First-principles data

* Hf2TiN2 (R-3m, no. 166): PET-MAD-S 1.6 (machine-learned potential) lowest zone-center optical phonon frequency (negative if imaginary) 99.44 1/cm
* NbW3TiC5 (P3m1, no. 156): PET-OMat-S (machine-learned potential) lowest zone-center optical phonon frequency (negative if imaginary) 74.38 1/cm
* Fe2Co (P-3m1): r2SCAN lowest zone-center optical phonon frequency (negative if imaginary) 213.8 1/cm
* Cs2NaSbSe4 (I-42m): MACE-MPA-0+D3(BJ) (machine-learned potential) lowest zone-center optical phonon frequency (negative if imaginary) 32.84 1/cm
* Ag2RhCu (P4mm, no. 99): PBEsol lowest zone-center optical phonon frequency (negative if imaginary) 95.19 1/cm
* Cu2GeS3 (Imm2, no. 44), -2.25% strain along [010], no Poisson relaxation: r2SCAN lowest zone-center optical phonon frequency (negative if imaginary) 67.10 1/cm
* HgCd3Te4 (Amm2, no. 38): r2SCAN lowest zone-center optical phonon frequency (negative if imaginary) 20.60 1/cm, average lattice thermal conductivity at room temperature 1.817 W/(m K), average lattice thermal conductivity of the isotopically pure crystal at room temperature 1.828 W/(m K)
* BaCu2S2 (P-3m1, no. 164): r2SCAN lowest zone-center optical phonon frequency (negative if imaginary) 56.61 1/cm
* CsKPH (P3m1): r2SCAN lowest zone-center optical phonon frequency (negative if imaginary) 67.45 1/cm
* PbGe7 (P3m1, no. 156): PBEsol lowest zone-center optical phonon frequency (negative if imaginary) 29.21 1/cm
* spinel CdGa2O4 (Fd-3m, no. 227): PBEsol lowest zone-center optical phonon frequency (negative if imaginary) 129.1 1/cm, mean clamped-ion dielectric constant 4.620, zero-frequency electronic refractive index (directional average) 2.149, refractive index difference ne − no 0.000
* SiO2 (P6322, no. 182), [0001] axis strained uniaxially by +2.4%: AM05 lowest zone-center optical phonon frequency (negative if imaginary) 38.73 1/cm
* MnCo (Pm-3m, no. 221), (110) plane strained biaxially by +3.6%, remaining dimensions unchanged: PBEsol lowest zone-center optical phonon frequency (negative if imaginary) 222.8 1/cm
* LaPtAs (I41md, no. 109), biaxially strained by +1.5% in the (110) plane: PBEsol lowest zone-center optical phonon frequency (negative if imaginary) 39.94 1/cm
* Heusler ScCo2Sn: HISS (remark: doubtful) lowest zone-center optical phonon frequency (negative if imaginary) 159.9 1/cm
* VMo (P4/nmm, no. 129): LDA lowest zone-center optical phonon frequency (negative if imaginary) 155.1 1/cm
* Zr3SiS (Cmcm): MACE-MPA-0 (machine-learned potential) lowest zone-center optical phonon frequency (negative if imaginary) 83.02 1/cm
* VIrCo (P63/mmc), +0.75% biaxial strain in the (0001) plane: HSE06 lowest zone-center optical phonon frequency (negative if imaginary) 122.2 1/cm
* V5Al (Cmmm, no. 65), fixed Nb5Al cell: r2SCAN lowest zone-center optical phonon frequency (negative if imaginary) -67.02 1/cm
* CuAu-ordered GaAlAs2 (P-4m2), -0.75% biaxial strain in the (100) plane: PBEsol lowest zone-center optical phonon frequency (negative if imaginary) 79.21 1/cm, average lattice thermal conductivity at room temperature 36.05 W/(m K), phonon thermal conductivity perpendicular to the c-axis at room temperature 37.98 W/(m K), c-axis component of the lattice thermal conductivity tensor at room temperature 32.17 W/(m K), average lattice thermal conductivity of the isotopically pure crystal at room temperature 36.50 W/(m K) [measured: unstrained Al0.5Ga0.5As (alloy, F-43m): thermal conductivity 11 W/(m K) (alloy)]
* Na2Li2TiO4 (C2/m, no. 12), fixed Na2Li2HfO4 cell: r2SCAN lowest zone-center optical phonon frequency (negative if imaginary) -237.3 1/cm, mean clamped-ion dielectric constant 3.423, zero-frequency electronic refractive index (directional average) 1.850
* Sr2ScAg3 (P4/mmm): HSE06 lowest zone-center optical phonon frequency (negative if imaginary) 47.34 1/cm
* Mg8SeTe7 (P3m1, no. 156): r2SCAN lowest zone-center optical phonon frequency (negative if imaginary) 18.99 1/cm
* Nb3WO8 (Pm-3m), +0.8% uniaxial strain along [111]: SevenNet-l3i5 (machine-learned potential) lowest zone-center optical phonon frequency (negative if imaginary) -199.2 1/cm